Simulation summary

When Cs3AgCl4 (Pm-3m) is calculated with DFT (PBEsol) (remark: doubtful: the cell and its end members may not have kept one structure), the alloy formation enthalpy from the Fm$\bar{3}$m parent compounds CsCl and AgCl is 175.4 meV per atom.